hydrogen-terminated silicon (100)-(2×1) with one hydrogen atom at each end of every dimer, band of the Si-Si stretch of Si bonded to three C and Si (mixed with the motion of the slab's own bonds; one mode per cell) at the reacting site after the step Si-H* + SiMe3Cl → Si-SiMe3* + HCl, 1.2 nm² surface cell by r2SCAN+rVV10 (remark: the product may have lower forms; less sure, as it couples to atoms that were held) → share of the named motion in the band 59 %
amorphous SiO2 slab bearing 4.1 OH per square nanometer of surface, band of the Si-O stretch of OH bonded to Si (mixed with the motion of the slab's own bonds; the lower in wavenumber of 2 such; one mode per cell) at the reacting site before the step O-H* + SiHCl3 → O-SiHCl2* + HCl, 1.5 nm² surface cell by r2SCAN+rVV10 (remark: one small patch, and a learned potential made the glass; less sure, as it couples to atoms that were held) → share of the named motion in the band 60 %